Ag₃CuSn₄ (#164); DFT (r2SCAN); lowest optical phonon at the zone centre (negative if imaginary): 48.25 cm⁻¹
ordered Rb₁.₅K₁.₅AgO (#99); PBE+D4; lowest optical phonon at the zone centre (negative if imaginary): 32.75 cm⁻¹
ZrHfO4 (P4/mmm), at 15 GPa; MACE-MPA-0 (machine-learned potential); lowest optical phonon at the zone centre (negative if imaginary): -143.8 cm⁻¹
Ni₄PtGe₃ (#6); PET-OMat-S (machine-learned potential); lowest optical phonon at the zone centre (negative if imaginary): 69.06 cm⁻¹
As₂SeTe₂ (#166); PBE+D3(BJ); lowest optical phonon at the zone centre (negative if imaginary): 56.08 cm⁻¹
Rb₂PtC₂ (#164), on the lattice of K2PtC2; DFT-PBEsol; lowest optical phonon at the zone centre (negative if imaginary): 45.17 cm⁻¹
LiAgCl₂ (#123); DFT-PBEsol; lowest optical phonon at the zone centre (negative if imaginary): 50.35 cm⁻¹
ordered Zr₀.₂₅Ti₁.₇₅N (#38), -2% uniaxial strain along [001]; DFT-PBE; lowest optical phonon at the zone centre (negative if imaginary): 71.93 cm⁻¹
InGaAlP₃ (#8); DFT-PBEsol; lowest optical phonon at the zone centre (negative if imaginary): 79.34 cm⁻¹
CrFeRh₄Ge₂ (#166); PET-OMat-S (machine-learned potential); lowest optical phonon at the zone centre (negative if imaginary): 53.63 cm⁻¹
zinc silicon nitride (ZnSiN₂) (#156); DFT-PBE; lowest optical phonon at the zone centre (negative if imaginary): 157.7 cm⁻¹
Mo3S4Se2, sheet, -1% biaxial strain in its plane; Stillinger-Weber (force field); lowest optical phonon at the zone centre (negative if imaginary): 109.3 cm⁻¹
GaInNAs (P3m1); DFT-PBE; lowest optical phonon at the zone centre (negative if imaginary): 88.41 cm⁻¹
fluorite-type silica; DFT-PBE; lowest optical phonon at the zone centre (negative if imaginary): 254.1 cm⁻¹; mean electronic relative permittivity: 4.463; long-wavelength refractive index (mean over directions): 2.113; birefringence (extraordinary less ordinary index): 0.000; vs measured: SiO2 (phase not stated): electronic permittivity 2.3 (square of refractive index); SiO2 (quartz, P3121): size of the birefringence 0.0091 (single crystal, at 589 nm, positive uniaxial); SiO2 (tridymite): refractive index 1.47 (average)
NbCo₂Al (#123); DFT-PBE; lowest optical phonon at the zone centre (negative if imaginary): 161.1 cm⁻¹
tetragonal copper(I) iodide; optB88-vdW; lowest optical phonon at the zone centre (negative if imaginary): 27.51 cm⁻¹
BiRuFe2O6 (R3); PET-OMat-S (machine-learned potential) (remark: not the ground state); lowest optical phonon at the zone centre (negative if imaginary): 105.7 cm⁻¹
CuC₂N₂Te₂ (#12); DFT (LDA); lowest optical phonon at the zone centre (negative if imaginary): -87.00 cm⁻¹
PtSSe, sheet, +1.6% biaxial strain in its plane; GFN1-xTB (tight binding); lowest optical phonon at the zone centre (negative if imaginary): 172.6 cm⁻¹
antifluorite lithium telluride (#225); PET-MAD-S 1.6 (machine-learned potential); lowest optical phonon at the zone centre (negative if imaginary): 247.9 cm⁻¹
NiAs-type manganese selenide (#194), +2% biaxial strain in the (0001) plane, other dimensions held; DFT-PBE; lowest optical phonon at the zone centre (negative if imaginary): 69.56 cm⁻¹
NaTiO₃ (#99); DFT-PBEsol; lowest optical phonon at the zone centre (negative if imaginary): 95.37 cm⁻¹
ordered Sn₀.₁₂₅Si₀.₃₇₅Ge₀.₅ (#215), +1% biaxial strain in the (001) plane; GFN1-xTB (tight binding); lowest optical phonon at the zone centre (negative if imaginary): 53.11 cm⁻¹
NaMgSb (#129), -1.2% biaxial strain in the (001) plane; DFT-PBE; lowest optical phonon at the zone centre (negative if imaginary): 73.11 cm⁻¹